First-principles data

reaction Ir(MeCp)(cod)* → Ir(cyclo[CCH2CH2CHCHCH2CH2CH])(MeCp)* + H* on Ir(211) precovered with 7.7 O per nm², 1.82 nm² cell, cod: 1,5-cyclooctadiene by rev-vdW-DF2 (remark: this method missed its lab check on clean surfaces' barriers) => transition-state energy relative to the gas-phase reactant -0.39 eV
elementary step SiH<sub>3</sub>CH<sub>3</sub>* → CH<sub>3</sub>* + SiH<sub>3</sub>* over the Si termination of NiSi<sub>2</sub>(111) in the presence of preadsorbed chlorine (9.5 atoms/nm²), surface cell area 1.15 nm² by r²SCAN+rVV10//rev-vdW-DF2 (remark: the same calculation in rev-vdW-DF2 missed its lab check on clean surfaces' barriers; the barrier may be too high, as the path starts above the reactants' lowest state; the surface itself rearranges; the layer rearranges into a higher form than its reference, and a lower one may exist) => transition-state energy relative to the gas-phase reactant 3.12 eV, change in transition-state energy from the clean surface, with both energies relative to the gas 1.82 eV
the reaction Mo(CH2CHCH2)Cp(CO)2* → Mo(CH2CHCH)Cp(CO)2* + H* on Mo(110) precovered with 4.6 O per nm², 1.75 nm² cell by rev-vdW-DF2 (remark: this method missed its lab check on clean surfaces' barriers; any barrier to entering the layer is left out) => transition-state energy relative to the gas-phase reactant -4.30 eV
reaction Mo(N(CH3)2)4* → Mo(CH3NCH2)(N(CH3)2)3* + H* on Si-terminated tetragonal MoSi2(112) precovered with 6.1 Cl per nm², surface cell area 1.65 nm² by r²SCAN+rVV10//rev-vdW-DF2 (remark: the same calculation in rev-vdW-DF2 missed its lab check on clean surfaces' barriers; the surface itself rearranges; the layer rearranges into a higher form than its reference, and a lower one may exist; the search may have missed a lower arrangement of the layer; may include a further rebuilding of the surface; any barrier to entering the layer is left out) => transition-state energy relative to the gas-phase reactant -0.89 eV
reaction Al(CH3)3* → Al(CH3)2* + CH3* on Al-terminated γ-TiAl(110) precovered with 4.4 N(CH3)2 per nm², surface cell area 1.37 nm² by RPBE//rev-vdW-DF2 (remark: the saddle has no imaginary mode on a rigid slab; the layer rearranges into a higher form than its reference, and a lower one may exist) => transition-state energy relative to the gas-phase reactant 2.76 eV
reaction Rh(EtCp)(CO)2* → Rh(cyclo[C(CHCH3)CHCHCHCH])(CO)2* + H* on Rh(111) precovered with 7.6 CO per nm², surface cell area 1.57 nm² by rev-vdW-DF2 (remark: this method missed its lab check on clean surfaces' barriers; any barrier to entering the layer is left out) => transition-state energy relative to the gas-phase reactant -2.30 eV
the reaction WF6* → WF5* + F* on Si-terminated tetragonal WSi2(112) precovered with 7.2 H per nm², 1.24 nm² cell by rev-vdW-DF2 (remark: this method missed its lab check on clean surfaces' barriers; the layer rearranges into a higher form than its reference, and a lower one may exist; any barrier to entering the layer is left out; only an estimate, as no saddle converged) => transition-state energy relative to the gas-phase reactant -0.25 eV
reaction Ni(CO)4* → Ni(CO)3* + CO* on Ni-terminated δ-Ni2Si(100) (axes b < a < c) precovered with 7.6 H per nm², surface cell area 1.05 nm² by RPBE//rev-vdW-DF2 (remark: the barrier may be too high, as the path starts above the reactants' lowest state; the layer rearranges into a higher form than its reference, and a lower one may exist) => transition-state energy relative to the gas-phase reactant -0.14 eV